Computed values

| Compound | Theory | Remark | Base-10 logarithm of the per-site forward rate constant in s⁻¹ at 200 °C and unit coverages | Base-10 logarithm of the per-site forward rate constant in s⁻¹ at 300 °C and unit coverages | Base-10 logarithm of the per-site forward rate constant in s⁻¹ at 400 °C and unit coverages | log₁₀(k_−1/s⁻¹), reverse step, per site with θ = 1 for each reacting adsorbate, T = 300 °C |
|---|---|---|---|---|---|---|
| the reaction Mo(OH)Cl4* + H* → MoCl4* + H2O* on Si-terminated hexagonal MoSi2(10-11) | harmonic transition-state theory on RPBE//rev-vdW-DF2 | the surface itself rearranges; the saddle is only one stage's, and another may be higher; DFT didn't follow the whole path | -7.1 | -3.5 | -1.1 | 2.2 |